[ωB97X-D3(BJ)] addition reaction OsO₄ + NH₃ → OsO₃(NH₂)(OH) in the gas phase: net charge on the Os atom in reactant 1 by Hirshfeld partitioning = 0.97 e, length of the reacting H–N bond in the second reactant = 1.01 Å, Mayer bond order of the reacting H-N bond in the second reactant = 1.00